crystal, symmetry, system, functional, remark, result
AgCu2GaTe4, I-42m, -, N12, -, calculated E_gap 0.00 eV
FeCo4Pt6Rh, Pmm2, -, DFT-PBEsol, -, cell volume per atom 13.3 Å³/atom
SrVFeP2, I-4m2, -, DFT-PBEsol, -, D(E) averaged from about 0.2 eV below to about 0.2 eV above EF 0.866 states/eV per atom; DOS spin polarization near EF -2.50 %; G_VRH 32.14 GPa; Young's modulus (Voigt–Reuss–Hill average) 84.72 GPa; elastic constant C11 108.5 GPa; elastic constant C12 76.02 GPa
C4H12Br4FeAs, F-43m, -, DFT (LDA), -, calculated E_gap 0.96 eV
body-centered cubic silver phosphate, -, +0.8% uniaxial deformation along [001], TASK, -, calculated E_gap 1.34 eV
CsPCl6, F-43m, -, DFT-PBEsol, -, cell volume per atom 32.6 Å³/atom
Ti2TaNbRu2Al10, I4/mmm, -, DFT-r2SCAN, -, heat of formation -0.36 eV per atom
VRuCoPd, Pmmm, -, DFT-PBEsol, without LO-TO splitting, maximum zone-center phonon frequency (no LO-TO splitting) 255 cm-1
TlGaSSe, P6_3mc, -, MACE-MPA-0+D3(BJ) (machine-learned potential), -, bulk modulus B 29 GPa
Fe5Co2Ni, F222, -, MACE-MPA-0 (machine-learned potential), without LO-TO splitting, maximum zone-center phonon frequency (no LO-TO splitting) 222 cm-1
Sb7PS12, Pm, -, r²SCAN+D3(BJ), -, conduction-band effective mass 0.59 m0
VTeS, P2/m, no spin, r²SCAN+D3(BJ), -, cell volume per atom 20.9 Å³/atom